Relaxed structures from a DFT study of these cases:
- C on O's site with added F near the interface of amorphous SiO2 on amorphous InGaZnO4
- C on O's site near the interface of amorphous SiO2 on amorphous InGaZnO4

They can include metastable forms and reference structures, such as a clean host or a free molecule. Learned potentials proposed many of the starting structures, and made any amorphous part.

A periodic cell (CGa20In20O149Si35Zn20, charge +1, net moment 1 μB), relaxed in r2SCAN:
245
Lattice="11 0 0 0 11 0 0 0 26.3236" pbc="T T T"
O 6.876 4.558 0.022
Si 9.318 10.098 0.098
O 4.727 10.303 0.124
O 7.624 9.975 0.172
O 9.751 0.571 0.445
O 6.712 1.912 0.411
O 1.556 7.491 0.517
Zn 8.848 2.176 0.604
O 4.63 3.777 0.576
Zn 0.461 5.804 0.552
Ga 6.289 0.172 0.722
O 2.161 2.513 0.723
O 2.071 10.417 0.828
In 5.406 5.817 0.939
O 9.559 6.063 0.971
O 6.617 7.509 1.184
O 10.013 9.065 1.174
In 8.63 7.597 1.873
Ga 0.949 8.761 1.871
Zn 3.038 3.886 1.967
O 9.101 3.312 2.145
In 1.948 1.025 2.199
O 1.125 4.775 2.168
O 6.11 10.813 2.498
O 4.346 5.428 2.717
Zn 4.683 9.387 2.66
Ga 10.753 3.653 2.827
O 2.777 8.469 2.815
O 0.031 7.514 3.083
O 6.043 2.885 3.177
O 0.765 10.244 3.182
O 0.485 2.043 3.282
O 3.569 10.95 3.316
O 3.182 2.552 3.447
Zn 7.908 2.568 3.423
O 8.205 8.567 3.654
Ga 5.617 4.551 3.808
Zn 3.722 7.022 3.76
Zn 7.525 10.341 3.805
O 7.079 5.671 3.915
Zn 0.901 5.956 3.856
In 5.106 1.221 4.005
Ga 2.32 9.841 4.122
O 8.608 0.924 4.168
O 5.191 8.259 4.256
O 10.46 4.584 4.47
In 10.692 0.649 4.618
Zn 6.918 7.452 4.844
In 10.031 8.24 4.761
O 2.475 6.165 4.982
Ga 2.621 2.202 5.182
In 8.509 4.978 5.342
O 6.316 10.929 5.276
O 1.766 0.572 5.412
O 4.857 4.602 5.493
O 7.385 3.224 5.583
O 2.672 9.053 5.702
O 8.701 6.98 5.845
O 10.146 9.995 5.761
O 4.31 1.843 5.912
Zn 5.161 9.38 5.918
O 0.29 7.172 6.132
In 8.014 1.244 6.287
O 10.186 1.921 6.256
O 1.942 3.577 6.268
Zn 10.954 3.711 6.269
Ga 3.226 4.972 6.294
Ga 2.03 7.547 6.534
Ga 5.765 3.538 6.755
O 6.312 7.998 6.898
O 9.551 4.817 7.28
In 2.151 10.522 7.266
O 3.295 6.46 7.423
O 6.261 1.869 7.547
Ga 10.064 6.689 7.465
O 4.355 10.107 7.542
Ga 4.675 0.93 7.673
Zn 10.019 9.944 7.688
O 6.61 4.938 7.785
O 8.021 10.692 7.83
O 4.081 3.926 7.94
Zn 5.381 6.602 7.983
Ga 7.547 8.841 7.975
Zn 10.532 1.72 8.25
O 1.778 8.647 8.225
O 2.92 1.259 8.264
O 9.287 8.205 8.258
O 0.425 0.016 8.397
O 8.673 2.26 8.413
Ga 2.534 3.017 8.529
Ga 8.053 4.029 8.636
O 0.496 6.199 8.702
O 0.711 3.257 8.8
Ga 7.171 1.219 9.222
In 2.359 7.016 9.443
O 5.297 0.578 9.576
Ga 10.918 4.727 9.603
O 4.578 7.458 9.589
O 6.942 8.893 9.716
Zn 5.021 3.983 9.835
In 4.884 9.5 9.76
O 6.784 3.126 9.869
O 9.085 4.997 9.873
Zn 1.084 9.752 9.994
O 3.296 3.053 10.321
O 3.285 5.628 10.685
O 3.015 10.185 10.74
O 7.86 0.595 10.841
O 10.417 10.353 10.797
In 8.505 9.527 10.933
In 3.562 1.151 11.012
O 6.057 5.407 11.131
O 1.491 8.118 11.157
O 0.525 5.015 11.331
O 9.685 2.599 11.487
Ga 8.554 5.724 11.494
Ga 4.625 6.633 11.492
Zn 2.375 4.195 11.607
Ga 10.533 0.958 11.724
O 9.2 7.395 11.652
In 7.594 2.52 11.772
O 1.261 1.654 11.927
O 5.508 2.035 12.095
C 6.902 4.925 12.118
O 4.75 8.432 12.101
In 0.271 6.953 12.411
Zn 10.811 3.746 12.647
In 2.72 9.064 12.776
O 7.57 9.385 12.81
O 3.553 0.826 13.16
O 4.368 5.732 13.222
O 9.874 0.05 13.324
Si 5.059 1.365 13.527
O 2.207 4.238 13.52
O 10.022 5.495 13.533
Zn 7.893 0.149 13.647
O 2.078 6.967 13.552
Zn 8.551 7.925 13.648
Ga 5.742 9.117 13.584
O 5.944 0.017 13.794
O 10.445 8.412 13.762
O 1.313 10.305 13.824
O 8.105 2.09 13.915
In 1.732 1.614 13.99
In 5.837 4.281 13.974
Si 2.918 5.638 14.011
O 10.784 2.613 14.193
Si 10.769 9.943 14.156
O 6.639 7.731 14.467
O 5.103 2.51 14.633
O 4.019 9.164 14.554
Si 9.336 2.526 14.922
Si 9.682 5.417 15.143
O 8.938 4.019 15.426
O 8.63 6.64 15.452
O 6.317 5.288 15.629
O 3.29 5.641 15.582
Si 6.972 6.718 15.705
O 10.259 10.102 15.692
O 2.135 1.92 15.91
O 0 5.563 16.054
Si 3.964 9.616 16.134
O 9.496 1.567 16.205
O 5.256 10.553 16.343
O 7.779 10.694 16.507
O 2.641 10.423 16.575
Si 9.362 0.024 16.671
O 4.316 3.683 17.042
Si 2.402 0.949 17.143
Si 3.507 5.064 17.079
O 6.612 7.379 17.125
O 4.156 8.361 17.113
Si 6.407 0.141 17.282
O 6.219 1.746 17.393
Si 0.5 5.452 17.596
O 2.007 4.872 17.688
Si 5.197 7.437 17.933
O 3.698 1.376 18.036
Si 4.875 2.486 17.954
O 4.403 6.035 18.031
O 1.148 0.972 18.158
O 0.491 6.956 18.21
O 9.825 10.778 18.185
O 10.479 4.524 18.45
O 6.374 10.514 18.773
Si 10.837 0.721 19.038
O 9.983 2.069 19.308
O 5.274 3.069 19.416
O 5.653 8.045 19.372
O 2.519 8.066 19.568
Si 1.057 7.365 19.662
Si 10.273 3.583 19.755
Si 5.774 9.579 19.938
O 4.24 9.93 20.339
O 0.251 0.033 20.427
O 3.084 4.069 20.445
O 0.065 8.405 20.406
O 0.615 3.516 20.645
O 1.22 6.031 20.552
Si 4.66 3.849 20.674
O 9.069 4.143 20.707
Si 3.24 8.77 20.848
O 5.279 5.338 20.871
Si 1.709 4.594 21.082
Si 0.524 9.701 21.282
O 6.628 9.758 21.29
O 3.975 7.607 21.722
O 2.079 9.502 21.698
O 4.908 2.999 22.027
Si 4.975 6.384 22.067
Si 8.778 3.961 22.288
O 7.498 3.016 22.526
O 6.42 6.969 22.457
O 1.856 4.73 22.683
O 10.732 9.816 22.66
Si 6.668 10.359 22.811
O 6.007 0.833 22.904
O 8.844 8.024 22.87
Si 6.061 2.432 23.002
O 10.125 3.418 22.999
O 8.48 5.392 23.059
O 8.249 10.586 23.135
Si 7.797 6.871 23.249
O 4.332 5.534 23.316
Si 9.374 9.47 23.412
Si 2.879 5.046 23.881
O 5.987 9.375 23.874
O 5.752 2.914 24.525
Si 10.548 3.425 24.568
O 2.342 6.334 24.729
O 0.711 2.332 24.824
O 2.938 3.68 24.769
O 7.537 6.92 24.862
O 9.698 9.44 24.989
O 2.97 0.906 25.144
O 2.835 9.081 25.085
O 10.893 4.913 25.169
O 9.108 3.165 25.316
Si 2.224 2.358 25.426
In 8.699 5.263 25.631
Si 2.751 7.565 25.702
In 6.161 8.455 25.654
Si 3.137 10.464 25.915
Si 5.935 3.229 26.098
O 4.302 7.268 26.183

A periodic cell (CGa20In20O149Si35Zn20, charge +4), relaxed in r2SCAN:
245
Lattice="11 0 0 0 11 0 0 0 26.3236" pbc="T T T"
Si 9.362 10.035 0.096
O 4.741 10.225 0.186
O 7.672 9.929 0.264
O 9.883 0.481 0.45
Zn 8.954 2.055 0.362
O 6.797 1.857 0.477
Zn 0.499 5.777 0.487
O 1.609 7.434 0.493
O 4.721 3.653 0.64
Ga 6.308 0.109 0.743
O 2.171 2.448 0.746
O 2.066 10.327 0.823
In 5.438 5.736 0.908
O 9.591 6 0.946
O 6.611 7.451 1.156
O 10.078 8.999 1.15
In 8.627 7.569 1.744
Ga 0.956 8.722 1.797
O 9.209 3.243 1.899
Zn 3.05 3.827 1.944
O 1.164 4.735 2.124
In 1.871 0.944 2.169
O 6.056 10.839 2.541
Zn 4.635 9.402 2.618
Ga 10.794 3.597 2.706
O 4.32 5.394 2.696
O 2.806 8.444 2.791
Zn 7.908 2.472 2.962
O 0.073 7.494 3.052
O 0.723 10.218 3.192
O 0.525 2.036 3.344
O 3.486 10.956 3.352
O 3.256 2.59 3.515
O 6.168 2.854 3.518
O 8.184 8.604 3.502
Zn 3.724 6.997 3.736
Ga 5.522 4.531 3.839
O 7.012 5.618 3.763
Zn 0.897 5.916 3.774
Zn 7.529 10.372 3.782
In 5.03 1.202 4.039
O 8.543 1.036 4.101
Ga 2.276 9.761 4.082
O 5.176 8.272 4.296
O 10.43 4.492 4.355
In 10.614 0.665 4.641
Zn 6.912 7.46 4.625
In 9.972 8.243 4.645
O 2.432 6.163 4.961
In 8.504 4.982 5.075
Ga 2.558 2.192 5.178
O 6.324 10.961 5.32
O 1.63 0.632 5.506
O 4.823 4.654 5.556
O 8.577 6.972 5.672
O 2.607 9.079 5.699
O 9.871 10.012 5.657
O 4.244 1.843 5.995
O 0.22 7.193 6.024
Zn 5.173 9.368 5.972
In 7.833 1.291 6.197
O 7.416 3.5 6.198
Zn 10.852 3.588 6.163
O 1.823 3.55 6.289
Ga 3.126 4.996 6.28
O 9.932 1.864 6.389
Ga 1.954 7.559 6.48
Ga 5.582 3.565 6.894
O 9.556 4.837 7.037
O 6.285 8.088 7.077
In 2.072 10.53 7.29
O 3.25 6.519 7.408
Ga 10.076 6.657 7.379
Zn 10.041 9.905 7.548
O 4.258 10.115 7.547
Ga 4.588 0.921 7.727
O 6.153 1.908 7.709
O 3.82 3.949 7.867
Zn 5.255 6.706 7.946
O 7.928 10.727 7.975
Ga 8.085 4.184 8.133
O 9.323 8.185 8.138
O 1.593 8.641 8.145
Ga 7.586 8.844 8.097
O 6.249 4.854 8.242
O 0.283 0.044 8.384
O 2.822 1.265 8.376
Zn 10.261 1.713 8.424
Ga 2.271 3.025 8.416
O 0.519 6.132 8.578
O 8.446 2.481 8.843
O 0.478 3.253 8.839
Ga 7.159 1.035 9.198
O 8.949 5.428 9.406
In 2.245 7.08 9.417
O 5.286 0.502 9.611
Ga 10.746 4.816 9.586
O 4.53 7.501 9.628
Zn 4.523 4.44 9.656
In 4.745 9.519 9.836
O 7.301 8.506 9.938
Zn 0.879 9.703 9.948
O 3.108 3.117 10.251
Ga 8.139 6.817 10.46
O 2.783 10.122 10.47
O 3.183 5.662 10.668
In 3.066 1.133 10.762
O 7.644 0.594 10.929
O 10.474 10.579 10.925
O 5.765 5.223 11.114
O 1.405 8.101 11.133
O 0.366 5.05 11.306
C 7.043 5.376 11.312
In 8.616 9.743 11.293
Ga 4.51 6.683 11.529
O 9.746 2.495 11.593
Zn 2.146 4.191 11.569
O 9.258 7.634 11.638
O 7.718 4.483 11.853
Ga 10.742 1.009 12.081
O 1.458 1.748 12.145
In 7.772 2.299 12.14
O 4.73 8.491 12.061
In 0.202 6.993 12.444
O 3.939 0.344 12.467
O 5.753 2.464 12.678
Zn 10.43 3.947 12.668
In 2.729 9.226 12.707
O 7.593 9.468 13.103
O 4.319 5.701 13.204
Si 4.942 1.191 13.389
O 9.856 0.019 13.474
O 2.171 4.306 13.538
O 2.072 7.046 13.546
Ga 5.75 9.113 13.624
O 10.09 5.582 13.664
Zn 8.552 7.844 13.695
O 1.332 10.309 13.774
O 10.432 8.41 13.856
O 5.95 0.095 13.987
Si 2.867 5.734 14.005
O 8.179 2.05 14.226
In 1.863 2.173 14.222
O 10.783 2.673 14.158
O 6.532 7.492 14.235
Si 10.838 9.923 14.248
Zn 7.895 0.083 14.301
In 5.133 3.941 14.258
O 4.053 2.146 14.408
O 4.059 9.187 14.537
Si 9.466 2.559 15.116
O 6.547 4.957 15.147
Si 9.731 5.485 15.252
O 3.38 5.55 15.541
Si 6.884 6.48 15.466
O 8.554 6.618 15.458
O 9.133 4.046 15.641
O 10.434 10.092 15.815
O 0.042 5.752 16.135
Si 4 9.573 16.139
O 1.794 1.958 16.192
O 9.728 1.571 16.356
O 5.42 10.285 16.446
O 7.916 10.765 16.427
O 2.76 10.516 16.508
Si 9.532 0.023 16.773
O 4.409 3.661 16.887
O 6.367 7.045 16.866
O 4.015 8.249 17.048
Si 3.486 5 17.087
Si 6.509 0.092 17.285
Si 2.365 0.92 17.26
O 6.195 1.686 17.254
O 1.993 4.752 17.624
Si 0.528 5.468 17.656
Si 5.111 7.357 17.844
Si 4.917 2.473 17.911
O 3.704 1.43 18.042
O 4.306 5.967 18.082
O 0.638 6.93 18.322
O 9.828 10.719 18.305
O 1.255 0.674 18.398
O 10.482 4.53 18.45
O 6.595 10.555 18.797
Si 10.859 0.635 19.192
O 5.761 8.06 19.154
O 10.07 2.04 19.297
O 5.359 3.122 19.319
O 2.657 8.077 19.607
Si 10.313 3.563 19.743
Si 1.22 7.343 19.761
Si 5.921 9.534 19.87
O 4.399 9.929 20.267
O 3.154 3.934 20.429
O 0.228 8.369 20.515
O 0.135 0.003 20.635
O 0.67 3.518 20.599
Si 4.742 3.826 20.641
O 1.439 6.008 20.634
O 9.099 4.103 20.689
O 5.275 5.347 20.834
Si 3.378 8.824 20.857
Si 1.81 4.514 21.091
O 6.745 9.605 21.249
Si 0.64 9.675 21.396
O 4.111 7.664 21.745
O 2.236 9.613 21.684
O 5.058 2.972 21.975
Si 5.03 6.371 22.064
Si 8.861 3.913 22.276
O 6.496 6.89 22.46
O 7.613 2.947 22.565
O 1.944 4.561 22.701
Si 6.805 10.287 22.739
O 6.125 0.756 22.781
O 8.929 7.949 22.837
O 10.926 9.658 22.826
O 10.254 3.399 22.921
Si 6.166 2.347 22.967
O 8.395 10.522 23.026
O 8.558 5.328 23.081
Si 7.877 6.812 23.239
O 4.377 5.504 23.301
Si 9.467 9.381 23.401
Si 2.944 4.981 23.881
O 6.131 9.367 23.872
O 5.812 2.74 24.525
Si 10.641 3.394 24.491
O 2.367 6.279 24.69
O 0.785 2.296 24.805
O 3.025 3.649 24.837
O 7.613 6.88 24.857
O 9.644 9.34 25.001
O 10.947 4.864 25.145
O 2.889 9.027 25.073
O 3.024 0.855 25.188
O 9.162 3.117 25.169
Si 2.282 2.314 25.437
In 8.751 5.191 25.584
In 6.202 8.381 25.608
Si 2.795 7.499 25.664
Si 3.162 10.396 25.923
Si 5.994 3.14 26.078
O 4.345 7.184 26.137
O 6.908 4.492 26.278

A periodic cell (CGa20In20O149Si35Zn20, charge +2), relaxed in r2SCAN:
245
Lattice="11 0 0 0 11 0 0 0 26.3236" pbc="T T T"
O 6.871 4.559 0.02
Si 9.317 10.103 0.099
O 4.718 10.303 0.119
O 7.622 9.976 0.192
O 6.719 1.916 0.42
O 9.763 0.568 0.465
Zn 0.448 5.81 0.549
O 1.552 7.492 0.509
Zn 8.869 2.179 0.56
O 4.627 3.769 0.573
Ga 6.28 0.176 0.715
O 2.147 2.515 0.733
O 2.062 10.408 0.837
In 5.386 5.819 0.908
O 9.543 6.076 0.956
O 6.575 7.526 1.177
O 10.013 9.064 1.172
In 8.588 7.608 1.83
Ga 0.939 8.766 1.848
Zn 3.047 3.881 1.963
O 9.145 3.326 2.103
In 1.929 1.021 2.201
O 1.136 4.782 2.174
O 6.079 10.83 2.497
O 4.363 5.432 2.718
Zn 4.672 9.396 2.654
Ga 10.773 3.658 2.837
O 2.793 8.463 2.813
O 0.064 7.513 3.077
O 6.046 2.891 3.182
O 0.754 10.239 3.203
O 0.51 2.058 3.336
Zn 7.91 2.583 3.319
O 3.538 10.962 3.34
O 3.192 2.567 3.472
O 8.197 8.575 3.624
Ga 5.639 4.564 3.806
Zn 3.746 7.021 3.756
Zn 7.528 10.355 3.756
O 7.095 5.685 3.931
Zn 0.92 5.957 3.85
In 5.082 1.24 4.004
O 8.605 0.953 4.098
Ga 2.314 9.809 4.112
O 5.194 8.283 4.275
O 10.485 4.571 4.498
In 10.669 0.666 4.641
In 10.032 8.256 4.714
Zn 6.928 7.473 4.829
O 2.489 6.166 4.999
Ga 2.603 2.186 5.185
O 6.337 10.958 5.264
In 8.534 4.998 5.359
O 1.697 0.6 5.481
O 4.869 4.583 5.494
O 7.39 3.266 5.578
O 2.696 9.084 5.715
O 10.036 10.012 5.727
O 8.726 7.005 5.844
O 4.266 1.776 5.939
Zn 5.164 9.411 5.929
O 0.309 7.243 6.117
In 7.94 1.254 6.182
O 10.066 1.918 6.321
O 1.954 3.56 6.333
Zn 10.932 3.688 6.311
Ga 3.253 4.973 6.295
Ga 2.058 7.558 6.515
Ga 5.838 3.607 6.772
O 6.341 8.035 6.896
O 9.583 4.851 7.31
In 2.179 10.546 7.295
O 3.355 6.485 7.41
Ga 10.102 6.704 7.436
O 6.296 1.953 7.569
Zn 10.08 9.927 7.635
O 4.375 10.148 7.563
Ga 4.716 0.98 7.708
O 6.64 5.009 7.796
O 8.042 10.712 7.794
O 4.085 3.916 7.934
Zn 5.409 6.662 7.987
Ga 7.593 8.823 7.978
O 1.786 8.655 8.225
Zn 10.416 1.718 8.302
O 9.335 8.216 8.269
O 0.405 0.039 8.419
O 2.946 1.246 8.38
Ga 2.489 3.022 8.411
O 0.607 6.185 8.644
O 8.587 2.331 8.68
O 0.672 3.221 8.76
Ga 7.987 4.117 8.81
Ga 7.313 0.929 9.126
In 2.457 6.988 9.403
O 5.464 0.601 9.539
Ga 10.977 4.738 9.547
O 4.59 7.554 9.595
O 6.971 8.936 9.704
Zn 4.886 3.978 9.838
In 4.902 9.594 9.783
O 9.19 5.034 9.929
Zn 1.03 9.608 9.934
O 6.74 3.72 10.23
O 3.16 3.057 10.294
O 3.591 5.537 10.578
O 2.945 10.148 10.679
O 7.985 0.498 10.824
In 2.976 1.147 10.917
O 10.438 10.208 10.855
In 8.526 9.363 11.006
O 1.585 8.009 11.135
O 0.605 5.014 11.289
O 9.669 2.57 11.494
Ga 4.647 6.767 11.508
Zn 2.481 4.319 11.603
O 6.455 6.192 11.557
Ga 10.393 0.858 11.71
In 7.606 2.387 11.688
Ga 8.812 5.577 11.657
O 9.245 7.353 11.724
O 1.123 1.599 11.937
O 4.72 8.548 12.095
O 5.602 2.26 12.185
C 6.94 5.197 12.174
In 0.309 6.963 12.423
Zn 10.974 3.631 12.561
In 2.712 9.077 12.783
O 7.577 9.379 12.891
O 3.502 0.905 12.991
O 4.324 5.776 13.175
O 9.84 0.014 13.357
Si 5.001 1.406 13.448
O 2.191 4.289 13.493
O 10.051 5.426 13.454
O 2.07 7.015 13.601
Ga 5.722 9.143 13.607
O 5.883 0.052 13.678
Zn 8.561 7.931 13.712
Zn 7.849 0.139 13.792
In 5.712 4.189 13.844
O 10.48 8.394 13.797
O 1.309 10.315 13.823
O 8.116 2.082 13.891
In 1.716 1.541 14.036
Si 2.908 5.675 14.024
O 10.815 2.593 14.166
Si 10.769 9.929 14.181
O 6.547 7.727 14.491
O 3.992 9.199 14.548
O 4.927 2.479 14.631
Si 9.359 2.513 14.886
Si 9.687 5.392 15.081
O 8.594 6.603 15.315
O 8.964 4.002 15.393
O 6.327 5.193 15.466
O 3.317 5.636 15.577
Si 6.923 6.637 15.636
O 10.29 10.095 15.72
O 2.098 1.867 15.947
O 10.982 5.598 16.007
Si 3.982 9.61 16.141
O 9.534 1.568 16.177
O 5.27 10.568 16.288
O 7.784 10.732 16.411
O 2.656 10.386 16.619
Si 9.372 0.038 16.663
O 4.298 3.67 17.051
Si 3.49 5.049 17.082
O 6.634 7.198 17.112
O 4.246 8.341 17.077
Si 6.417 0.148 17.242
Si 2.395 0.909 17.189
O 6.213 1.746 17.381
O 1.973 4.861 17.641
Si 0.475 5.468 17.562
Si 5.234 7.383 17.926
Si 4.871 2.478 17.961
O 4.369 6.024 18.042
O 3.7 1.359 18.053
O 1.143 0.91 18.204
O 0.494 6.969 18.177
O 9.774 10.799 18.19
O 10.446 4.548 18.412
O 6.423 10.476 18.709
Si 10.8 0.724 19.058
O 9.972 2.094 19.276
O 5.714 8.019 19.341
O 5.282 3.062 19.417
O 2.531 8.077 19.519
Si 1.071 7.374 19.629
Si 10.256 3.609 19.726
Si 5.816 9.56 19.895
O 4.277 9.918 20.262
O 3.082 4.053 20.427
O 0.083 8.413 20.379
O 0.158 0.043 20.463
O 1.246 6.042 20.518
O 0.605 3.538 20.603
Si 4.658 3.848 20.67
O 9.062 4.167 20.692
Si 3.254 8.788 20.794
O 5.266 5.343 20.857
Si 1.71 4.599 21.056
Si 0.526 9.703 21.273
O 6.65 9.762 21.254
O 2.102 9.553 21.628
O 3.977 7.626 21.685
O 4.909 3.01 22.03
Si 4.962 6.396 22.047
Si 8.779 3.977 22.274
O 6.408 6.972 22.448
O 7.502 3.031 22.516
O 1.846 4.725 22.661
O 10.778 9.756 22.682
Si 6.701 10.369 22.775
O 6.032 0.838 22.87
O 8.837 8.025 22.87
Si 6.07 2.436 22.99
O 10.134 3.439 22.977
O 8.475 5.401 23.063
O 8.286 10.594 23.086
Si 7.783 6.878 23.244
O 4.31 5.551 23.298
Si 9.389 9.465 23.402
Si 2.861 5.054 23.863
O 6.026 9.392 23.852
O 5.757 2.899 24.523
Si 10.544 3.434 24.549
O 2.316 6.344 24.705
O 0.701 2.338 24.826
O 2.921 3.696 24.771
O 7.517 6.925 24.859
O 9.682 9.452 24.987
O 2.819 9.091 25.078
O 2.957 0.915 25.158
O 10.884 4.915 25.169
O 9.095 3.169 25.28
Si 2.212 2.37 25.429
In 8.691 5.266 25.61
In 6.144 8.465 25.63
Si 2.734 7.567 25.68
Si 3.124 10.467 25.914
Si 5.937 3.226 26.092
O 4.288 7.267 26.151

A periodic cell (CGa20In20O149Si35Zn20, net moment 2 μB), relaxed in r2SCAN:
245
Lattice="11 0 0 0 11 0 0 0 26.3236" pbc="T T T"
Si 9.324 10.084 0.105
O 4.762 10.301 0.053
O 7.631 9.974 0.171
O 9.769 0.558 0.429
O 6.727 1.897 0.401
O 1.556 7.484 0.513
Zn 8.845 2.154 0.612
O 4.647 3.759 0.567
Zn 0.459 5.79 0.582
Ga 6.289 0.161 0.728
O 2.174 2.51 0.723
O 2.112 10.438 0.806
In 5.414 5.804 0.934
O 9.554 6.034 0.987
O 6.652 7.478 1.157
O 10.007 9.046 1.177
In 8.644 7.576 1.907
Ga 0.933 8.725 1.902
Zn 3.008 3.886 1.976
In 1.913 1.011 2.196
O 9.048 3.246 2.181
O 1.075 4.74 2.186
O 6.072 10.784 2.489
O 4.316 5.41 2.68
Zn 4.639 9.376 2.705
O 2.731 8.46 2.827
Ga 10.699 3.62 2.852
O 10.972 7.48 3.081
O 0.751 10.249 3.133
O 6.011 2.848 3.156
O 0.45 2.017 3.305
O 3.53 10.934 3.319
O 3.147 2.543 3.44
Zn 7.871 2.497 3.481
O 8.176 8.552 3.678
Ga 5.569 4.514 3.786
Zn 3.679 6.997 3.751
O 7.031 5.634 3.907
Zn 0.819 5.914 3.902
Zn 7.423 10.293 3.863
In 5.053 1.208 4.005
Ga 2.265 9.848 4.148
O 8.573 0.832 4.227
O 5.155 8.22 4.26
O 10.379 4.536 4.487
In 10.659 0.615 4.649
In 9.978 8.184 4.789
O 2.435 6.136 4.933
Zn 6.85 7.406 4.88
Ga 2.582 2.219 5.176
O 6.182 10.89 5.277
O 1.771 0.568 5.383
In 8.419 4.943 5.371
O 4.785 4.59 5.451
O 7.309 3.151 5.561
O 2.669 9.012 5.7
O 8.612 6.961 5.849
O 10.592 9.848 5.762
O 4.285 1.899 5.911
Zn 5.051 9.313 5.969
O 0.215 7.008 6.094
In 7.944 1.237 6.35
O 10.13 1.866 6.301
O 1.886 3.567 6.275
Zn 10.892 3.66 6.307
Ga 3.177 4.989 6.29
Ga 1.916 7.532 6.515
Ga 5.656 3.509 6.729
O 6.234 7.938 6.942
In 2.015 10.492 7.243
O 9.484 4.769 7.26
O 3.056 6.404 7.44
Ga 10.025 6.619 7.496
O 8.188 10.505 7.472
O 6.162 1.835 7.605
Zn 10.059 9.824 7.64
O 4.265 10.146 7.563
Ga 4.529 0.968 7.661
O 6.618 4.902 7.653
O 4.023 3.905 7.906
Ga 7.536 8.829 7.886
O 2.763 1.27 8.178
O 1.592 8.626 8.171
Zn 10.387 1.663 8.328
O 9.237 8.117 8.276
O 8.516 2.224 8.448
Zn 5.684 6.613 8.37
Ga 2.414 3.033 8.453
O 0.338 10.997 8.456
Ga 7.988 4.026 8.592
O 0.58 3.244 8.765
O 0.407 6.157 8.754
Ga 6.855 1.46 9.391
In 2.31 6.978 9.398
O 4.361 7.638 9.499
Ga 10.809 4.689 9.644
O 6.859 9.082 9.596
O 5.054 0.717 9.662
In 4.779 9.617 9.729
Zn 4.86 4.095 9.838
O 8.98 4.968 9.85
O 6.657 3.298 9.942
Zn 0.949 9.673 9.985
O 3.144 3.035 10.251
O 6.295 6.124 10.383
O 3.494 5.556 10.58
O 2.867 10.137 10.744
O 7.689 0.666 10.83
O 10.331 10.353 10.85
In 8.393 9.599 10.901
In 3.186 1.139 11.005
Ga 7.983 5.907 11.144
O 1.401 8.017 11.085
O 0.524 4.98 11.331
Ga 4.793 6.72 11.321
O 9.704 2.533 11.457
Zn 2.363 4.274 11.525
O 9.009 7.391 11.58
Ga 10.562 0.914 11.827
In 7.659 2.57 11.851
O 1.261 1.629 11.955
O 4.762 8.483 12.052
O 5.623 2.342 12.253
In 0.148 6.925 12.345
Zn 10.539 3.858 12.613
C 7.558 4.758 12.673
In 2.702 8.94 12.723
O 7.564 9.462 12.822
O 3.557 1.034 13.109
O 4.552 5.72 13.095
O 9.914 0.051 13.405
O 2.163 6.868 13.397
Si 5.078 1.478 13.526
O 2.431 4.171 13.459
Zn 8.498 7.873 13.521
Ga 5.75 9.166 13.538
O 10.177 5.527 13.644
O 5.916 0.091 13.71
O 10.381 8.379 13.706
Zn 7.901 0.156 13.764
O 1.351 10.143 13.752
Si 3.096 5.626 13.896
In 1.874 2.044 13.986
O 8.188 2.058 14.033
In 5.937 4.226 14.041
O 10.827 2.697 14.14
Si 10.818 9.879 14.14
O 6.66 7.722 14.393
O 4.069 9.177 14.526
O 5.082 2.508 14.751
Si 9.442 2.537 14.977
Si 9.735 5.45 15.205
O 9.05 4.02 15.523
O 3.398 5.639 15.488
O 8.639 6.637 15.478
O 6.292 5.344 15.681
Si 6.99 6.755 15.675
O 10.348 10.027 15.703
O 2.09 2.046 15.966
O 0.037 5.649 16.125
Si 4.024 9.683 16.084
O 9.709 1.547 16.223
O 5.357 10.571 16.297
O 2.718 10.536 16.474
O 7.878 10.761 16.47
Si 9.486 0.004 16.655
Si 3.592 5.12 17.016
Si 2.449 1.016 17.123
O 4.389 3.735 17.055
O 6.624 7.511 17.053
O 4.154 8.465 17.128
Si 6.491 0.174 17.248
O 6.293 1.776 17.384
O 2.096 4.949 17.643
Si 0.577 5.5 17.63
Si 4.947 2.521 17.935
Si 5.228 7.525 17.887
O 3.766 1.417 18.001
O 4.459 6.113 17.967
O 1.243 0.94 18.198
O 9.906 10.756 18.185
O 0.553 6.992 18.272
O 10.588 4.538 18.488
O 6.447 10.539 18.739
Si 10.906 0.709 19.043
O 10.059 2.066 19.294
O 5.699 8.084 19.344
O 5.345 3.083 19.41
O 2.587 8.102 19.607
Si 1.138 7.38 19.715
Si 10.338 3.575 19.763
Si 5.845 9.611 19.912
O 4.319 9.972 20.347
O 3.12 4.016 20.427
O 0.281 0.033 20.452
O 0.147 8.398 20.487
O 1.322 6.026 20.569
O 0.655 3.508 20.686
Si 4.7 3.848 20.662
O 9.115 4.122 20.701
O 5.268 5.357 20.86
Si 3.317 8.82 20.871
Si 1.772 4.575 21.09
Si 0.594 9.722 21.325
O 6.711 9.774 21.259
O 4.042 7.653 21.75
O 2.16 9.566 21.72
O 4.958 3.006 22.018
Si 5.015 6.402 22.069
Si 8.821 3.962 22.284
O 6.48 6.958 22.42
O 7.537 3.025 22.529
O 1.928 4.715 22.686
O 10.806 9.826 22.709
Si 6.735 10.359 22.788
O 6.06 0.828 22.88
O 8.896 8.034 22.853
Si 6.102 2.428 22.995
O 10.157 3.415 23.009
O 8.534 5.402 23.037
O 8.315 10.599 23.114
Si 7.848 6.878 23.232
O 4.382 5.556 23.329
Si 9.424 9.473 23.417
O 6.068 9.356 23.842
Si 2.929 5.056 23.893
O 5.775 2.894 24.516
Si 10.574 3.43 24.581
O 2.37 6.343 24.721
O 0.746 2.345 24.821
O 2.977 3.692 24.782
O 7.571 6.921 24.84
O 9.706 9.419 24.998
O 3.001 0.921 25.12
O 2.843 9.083 25.073
O 10.911 4.923 25.171
O 9.14 3.163 25.334
Si 2.256 2.366 25.428
In 8.71 5.263 25.633
In 6.184 8.456 25.648
Si 2.759 7.572 25.707
Si 3.161 10.474 25.892
Si 5.95 3.216 26.091
O 4.312 7.278 26.191
O 6.885 4.551 26.32
